Computed values

| crystal | symmetry | case | method | work function [eV] |
|---|---|---|---|---|
| CaNiAgGe | P4/nmm | (100) surface, 7.9 Å film | DFT-LDA | 3.51 |
| Ti$_2$Ni$_2$Zn$_3$ intermetallic | R$\bar{3}$m, No. 166 | (0001) face, 12.4 Å thick layer | r2SCAN+rVV10 | 4.45 |
| Sc2Rh6B | Fm-3m | (111) surface, 18.3 Å film | r2SCAN+SOC | 4.54 |
| TaPt2Se3Te3 | Cm | (010) surface, 3.8 Å film | r2SCAN meta-GGA | 5.50 |
| LiZrRhSn intermetallic | F$\bar{4}$3m, No. 216 | (110) face, 6.8 Å thick layer | r2SCAN meta-GGA | 3.19 |
| Nb$_2$Ir$_2$In intermetallic | P4/mbm, No. 127 | (100) face, 11.5 Å thick layer | r2SCAN meta-GGA | 4.20 |
| AuAg$_3$In$_8$ intermetallic | Pm$\bar{3}$m, No. 221 | (111) face, 3.8 Å thick layer | r2SCAN+SOC | 4.23 |
| HfPt$_2$Cu intermetallic | I4/mmm, No. 139 | (100) face, 7.9 Å thick layer | r2SCAN meta-GGA | 4.67 |
| TiV3 | P4/nmm | (100) surface, 4.5 Å film | DFT (PBEsol) | 3.70 |
| Au$_3$Bi$_2$Sb | - | (100) film, thickness ≈ 14 Å, indexed as {11-20} in the underlying hexagonal cell, Pb substituted for the outermost Bi | optB88-vdW | 4.21 |
| hafnium silver germanide (HfAgGe$_2$) | P4/nmm, No. 129 | (100) face, 7.7 Å thick layer | TASK | 4.29 |
| Ni$_2$AgIn intermetallic | P$\bar{3}$m1, No. 164 | (10$\bar{1}$0) face, 10.2 Å thick layer | DFT-LDA | 4.46 |